TaTiVSnS8 (P2/m) by r2SCAN+D3(BJ) => magnetic moment 0.16 μB per atom
Ga5Al3As8 (P-4m2), Si-on-As substitution (next to 1 Al and 3 Ga), site fraction 1/32 by LDA (remark: doubtful: it includes the strain energy of another functional's geometry) => substitution energy 1.53 eV
Na2MnGeO4 (Pc), Sb substituting for Mn, 1 in 4 by HSE => substitution energy 4.46 eV
Cu3AsS4 (P-43m), P-on-S substitution, site fraction 1/16 by GGA-PBEsol => density of states within about 0.4 eV of the Fermi level 0.405 states/eV per atom
ZrNb5Mo10 (Imma), pair in the middle configuration by GGA-PBEsol => density of states within about 0.4 eV of the Fermi level 0.618 states/eV per atom, interaction energy of the pair (negative for attraction) 0.013 eV
Ti3Pt2NiGe3 (P3m1), neutral Ti vacancy (next to 6 Ge, 3 Ni and 1 Pt), supercell size: 36 atoms, reference: pure elements by GGA-PBEsol => formation energy 4.57 eV
Pd8AuIn2 (C2/m), (001) surface, d_slab = 12.1 Å by HSE => work function 4.40 eV
TaRu3Al2 (P4/mmm), Hf-on-Ta substitution, site fraction 1/4 by GGA-PBEsol => density of states within about 0.4 eV of the Fermi level 0.472 states/eV per atom
double perovskite Bi2MnNiO6 (P21/c), neutral Mn antisite on the Ni site, 40-atom supercell by HSE => theoretical gap between filled and empty levels 0.469 eV, net spin moment of the cell 23 μB, largest spin moment on one atom 4.078 μB
Hf3Zr3FeSe2 (P31m) by GGA-PBEsol => volume 18.5 Å³ per atom
Cu7Al3 (C2/m), (100) surface, d_slab = 19.2 Å by r²SCAN => mean distance to the nearest neighbour 2.511 Å, distance between the film's outermost nuclei 17.70 Å, shortest distance between two atoms 2.439 Å
PtAg5 (P4/mmm), (110) surface, d_slab = 4.0 Å by GGA-PBEsol => work function 4.81 eV
CaNi2Ga2 (P4/nmm), (100) surface, d_slab = 8.2 Å by r²SCAN => work function 3.91 eV
KCNS, film, in (010) orientation,, ~13 Å thick by MS2 => theoretical band gap 4.61 eV
ZrPtSSe3 (Pm), two-dimensional crystal, 3L by r2SCAN+D3(BJ) => cleavage energy 0.44 J/m²
Ca3Ir2Ge4 (C2/m), Co-on-Ir substitution, site fraction 1/8 by GGA-PBEsol => lattice constant a 10.87 Å, lattice constant b 4.282 Å, lattice constant c 8.106 Å, mean distance from the doped site to its 4 nearest neighbours 2.342 Å, change in volume per atom -0.716 %